Calculated properties

Hf₂ZrNi₄As₄ [Pm, No. 6] by r2SCAN meta-GGA → elastic constant (C11) 223 GPa, elastic constant (C12) 100 GPa, elastic constant (C13) 99.3 GPa, elastic constant (C22) 231 GPa, elastic constant (C23) 111 GPa, elastic constant (C33) 261 GPa
Nb₂PdAu [Cmmm, No. 65] by r2SCAN meta-GGA → elastic constant (C44) 121 GPa, elastic constant (C55) 29.4 GPa, elastic constant (C66) 121 GPa
Hf₄Ru₃Cu [Pmmm, No. 47] by r2SCAN meta-GGA → elastic constant (C44) 42.8 GPa, elastic constant (C55) 78.9 GPa, elastic constant (C66) 79.9 GPa
Ca₂Ni₄GaAs₃ [P4̄m2, No. 115] by r2SCAN meta-GGA → elastic constant (C11) 176 GPa, elastic constant (C12) 52.6 GPa, elastic constant (C13) 91.7 GPa, elastic constant (C33) 165 GPa, elastic constant (C44) 54.2 GPa, elastic constant (C66) 37.9 GPa
ordered BaSe₀.₂₅S₀.₇₅ [P2/m, No. 10] by r²SCAN+rVV10 → elastic constant (C44) 25.9 GPa, elastic constant (C55) 25.7 GPa, elastic constant (C66) 16.0 GPa, elastic constant (C15) 0.7 GPa, elastic constant (C25) -0.7 GPa, elastic constant (C35) -0.2 GPa
Mn3Cr3O8 [C2/m] by r²SCAN+U → elastic constant (C11) 273 GPa, elastic constant (C12) 139 GPa, elastic constant (C13) 132 GPa, elastic constant (C22) 269 GPa, elastic constant (C23) 126 GPa, elastic constant (C33) 288 GPa
K3Cu2MgF9 [P4/mmm] by r2SCAN meta-GGA → elastic constant (C11) 138 GPa, elastic constant (C12) 58.2 GPa, elastic constant (C13) 58.6 GPa, elastic constant (C33) 136 GPa, elastic constant (C44) 40.5 GPa, elastic constant (C66) 41.5 GPa
Ba10Al3Ge7 [P63/mcm] by r2SCAN meta-GGA → elastic constant (C11) 62.0 GPa, elastic constant (C12) 22.1 GPa, elastic constant (C13) 14.9 GPa, elastic constant (C33) 56.5 GPa, elastic constant (C44) 15.2 GPa
TiPdAu2 [Pmmn] by r2SCAN meta-GGA → elastic constant (C44) 63.7 GPa, elastic constant (C55) 51.5 GPa, elastic constant (C66) 37.7 GPa
Sr2In2Bi2As [C2/m] by r²SCAN+rVV10 → elastic constant (C44) 22.7 GPa, elastic constant (C55) 20.9 GPa, elastic constant (C66) 7.7 GPa, elastic constant (C15) 13.9 GPa, elastic constant (C25) -6.8 GPa, elastic constant (C35) -5.8 GPa
Cu₂MgSi₄O₁₂ [P1̄, No. 2] by r2SCAN meta-GGA → elastic constant (C24) 11.8 GPa, elastic constant (C25) -0.8 GPa, elastic constant (C26) 38.5 GPa, elastic constant (C34) 27.0 GPa, elastic constant (C35) -36.4 GPa, elastic constant (C36) 10.9 GPa
Fe₁₄O₁₅ [P1̄, No. 2] by r²SCAN+U → elastic constant (C24) 4.6 GPa, elastic constant (C25) -3.6 GPa, elastic constant (C26) 6.9 GPa, elastic constant (C34) 5.8 GPa, elastic constant (C35) -2.5 GPa, elastic constant (C36) -3.5 GPa
CaYRhGe₂ [C2/m, No. 12] by r2SCAN meta-GGA → elastic constant (C46) -1.1 GPa
YNi₂B₆ [Immm, No. 71] by r2SCAN meta-GGA → elastic constant (C44) 129 GPa, elastic constant (C55) 117 GPa, elastic constant (C66) 127 GPa
Ca₂MgPt₂Ga₃ [Cm, No. 8] by r2SCAN meta-GGA → elastic constant (C44) 57.9 GPa, elastic constant (C55) 25.4 GPa, elastic constant (C66) 29.1 GPa, elastic constant (C15) -3.1 GPa, elastic constant (C25) 5.1 GPa, elastic constant (C35) -0.4 GPa
Ta3W3Mo2 [Immm] by r2SCAN meta-GGA → elastic constant (C44) 133 GPa, elastic constant (C55) 109 GPa, elastic constant (C66) 80.8 GPa
ordered LaIn₀.₂Ga₀.₈ [P4/mmm, No. 123] by r2SCAN meta-GGA → elastic constant (C11) 75.4 GPa, elastic constant (C12) 43.1 GPa, elastic constant (C13) 47.1 GPa, elastic constant (C33) 72.4 GPa, elastic constant (C44) 41.5 GPa, elastic constant (C66) 43.0 GPa
RaSr₂Mn₂Si₄O₁₄ [C2, No. 5] by r²SCAN+U → elastic constant (C46) 6.5 GPa
Lu(OH)₂Cl [P2₁/m, No. 11] by r²SCAN+rVV10 → elastic constant (C46) 5.4 GPa
HfZrSi2 [Amm2] by r2SCAN meta-GGA → elastic constant (C11) 268 GPa, elastic constant (C12) 127 GPa, elastic constant (C13) 72.0 GPa, elastic constant (C22) 242 GPa, elastic constant (C23) 71.6 GPa, elastic constant (C33) 351 GPa
Sc₃NiGa₃Ge₂ [P6̄2m, No. 189] by r2SCAN meta-GGA → elastic constant (C11) 151 GPa, elastic constant (C12) 80.1 GPa, elastic constant (C13) 62.7 GPa, elastic constant (C33) 194 GPa, elastic constant (C44) 83.5 GPa
ScNb₂C₂ [C2/c, No. 15] by r2SCAN meta-GGA → elastic constant (C46) 30.9 GPa
Dy₄Te₃S₄ [C2/m, No. 12] by r²SCAN+rVV10 → elastic constant (C44) 28.4 GPa, elastic constant (C55) 34.1 GPa, elastic constant (C66) 27.2 GPa, elastic constant (C15) -4.2 GPa, elastic constant (C25) 0.3 GPa, elastic constant (C35) -3.3 GPa
InSn₂Bi [P4/mmm, No. 123] by r²SCAN+rVV10 → elastic constant (C11) 58.0 GPa, elastic constant (C12) 41.0 GPa, elastic constant (C13) 46.9 GPa, elastic constant (C33) 73.1 GPa, elastic constant (C44) 6.8 GPa, elastic constant (C66) 27.5 GPa
CuVTe₂ [P2₁/m, No. 11] by r2SCAN meta-GGA → elastic constant (C46) -3.7 GPa
rhombohedral molybdenum diboride by r2SCAN meta-GGA → elastic constant (C11) 597 GPa, elastic constant (C12) 123 GPa, elastic constant (C13) 172 GPa, elastic constant (C33) 692 GPa, elastic constant (C44) 239 GPa, elastic constant (C14) 21.0 GPa
La₅As₄Te [Immm, No. 71] by r²SCAN+rVV10 → elastic constant (C44) 28.1 GPa, elastic constant (C55) 71.3 GPa, elastic constant (C66) 28.4 GPa
PbCeV₂O₈ [I4̄m2, No. 119] by r2SCAN meta-GGA → elastic constant (C11) 185 GPa, elastic constant (C12) 41.3 GPa, elastic constant (C13) 76.6 GPa, elastic constant (C33) 288 GPa, elastic constant (C44) 32.5 GPa, elastic constant (C66) 7.7 GPa
Sc₂MgInN [P4/mmm, No. 123] by r2SCAN meta-GGA → elastic constant (C11) 217 GPa, elastic constant (C12) 52.3 GPa, elastic constant (C13) 58.3 GPa, elastic constant (C33) 161 GPa, elastic constant (C44) 95.0 GPa, elastic constant (C66) 90.9 GPa
K₇Pt₄(CN)₁₆·6H₂O [P1̄, No. 2] by r²SCAN+rVV10 → elastic constant (C11) 36.4 GPa, elastic constant (C12) 16.8 GPa, elastic constant (C13) 15.4 GPa, elastic constant (C22) 28.6 GPa, elastic constant (C23) 19.8 GPa, elastic constant (C33) 43.0 GPa
ordered ScGa₀.₈Al₀.₂ [P4/mmm, No. 123] by r2SCAN meta-GGA → elastic constant (C11) 97.2 GPa, elastic constant (C12) 75.3 GPa, elastic constant (C13) 76.1 GPa, elastic constant (C33) 95.6 GPa, elastic constant (C44) 79.0 GPa, elastic constant (C66) 79.2 GPa
TiV₂O₆ [C2/m, No. 12] by r²SCAN+U → elastic constant (C11) 185 GPa, elastic constant (C12) 49.5 GPa, elastic constant (C13) 152 GPa, elastic constant (C22) 209 GPa, elastic constant (C23) 105 GPa, elastic constant (C33) 237 GPa